DFT results

With PBE, we obtain for GeTiO3 in Pm-3m a shear modulus (Hill average) of 82.77 GPa, a Young's modulus (Hill average) of 215.3 GPa, an elastic constant C11 of 307.8 GPa, an elastic constant C12 of 116.3 GPa and an elastic constant C44 of 75.11 GPa.
With r²SCAN, we obtain for Hf5Sc in P-62m a calculated band gap of 0.00 eV.